Crystal	Symmetry	System	Method	Remark	Result
Ag$_3$Pd$_4$	-	slab cut parallel to the (101) plane, film thickness ~8 Å, {771}-oriented with respect to the parent cubic axes, Au in place of the outermost Ag	hybrid DFT (HSE06)	-	electron work function 4.74 eV
CoAg3Al3	R3m	-	DFT (PBEsol)	-	electronic DOS in a window of about ±0.2 eV centered on the Fermi energy 0.503 states/eV per atom; maximum local spin moment 0.931 μB
CuAlGe	F-43m	-	DFT (r2SCAN)	-	electronic DOS in a window of about ±0.4 eV centered on the Fermi energy 0.228 states/eV per atom
SnTi$_2$HfS$_8$	P2/m, #10	neutral S vacancy (next to 2 Sn and 1 Ti), supercell size: 24 atoms, reference: pure elements	vdW-DF	doubtful: it includes the strain energy of another functional's geometry	defect formation energy 0.96 eV
FeOBr (iron oxybromide)	P2/c, #13	neutral O self-interstitial, 24 atoms per supercell	r2SCANh	-	calculated maximum bandgap in the neighbourhood of the Fermi energy 2.334 eV; calculated energy gap between occupied and unoccupied states 2.334 eV; net μ$_{spin}$ per cell 0.000 μB; maximum local spin moment 4.000 μB
CoSi (cobalt monosilicide)	R$\bar{3}$m, #166	-	MS2	-	electronic DOS in a window of about ±0.4 eV centered on the Fermi energy 0.304 states/eV per atom; spin polarisation near the Fermi level -35.28 %; maximum local spin moment 0.950 μB
TiSSe	Cmc21	-	vdW-DF-C09	-	electronic DOS in a window of about ±0.4 eV centered on the Fermi energy 0.344 states/eV per atom
Rh$_5$Ir$_3$(110) surface	P4/mmm, #123	7.6 Å thick	hybrid DFT (HSE06)	-	electron work function 5.40 eV
SnRu$_5$Ti$_4$(110) surface	P4/mmm, #123	6.5 Å thick	HISS	-	electron work function 4.68 eV
Ti$_2$CaO$_4$	Cmcm, #63	Ba incorporated on the Ca sublattice, 25% Ba doping	r2SCAN+D3(BJ)	-	electronic DOS in a window of about ±0.4 eV centered on the Fermi energy 0.406 states/eV per atom
Co2Ag3Al3	Cm	(010) surface, 4.3 Å film	hybrid DFT (HSE06)	-	electronic DOS in a window of about ±0.2 eV centered on the Fermi energy 0.240 states/eV per atom; spin polarisation near the Fermi level 13.99 %; maximum local spin moment 2.183 μB
Pd$_3$Co(110) surface	P4/mmm, #123	3.8 Å thick	SevenNet-l3i5 (machine-learned potential)	-	specific surface energy 1.40 J m⁻²
HgBeS$_2$(110) surface	I$\bar{4}$2d, #122	3.8 Å thick	PBEsol+D3(BJ)	doubtful: it includes the strain energy of another functional's geometry	specific surface energy 0.62 J m⁻²
WBa$_2$O$_3$F$_4$	Cc, #9	Se incorporated on the O sublattice (site 3 of 3), 1 of 12 replaced	DFT (PBEsol)	-	substitution energy 4.94 eV
Mo$_9$Ti$_2$Hf	Immm, #71	-	N12	-	average volume per atom 15.8 Å3/atom
Ni$_2$Fe	P$\bar{6}$2m, #189	-	EAM (force field)	-	average volume per atom 10.9 Å3/atom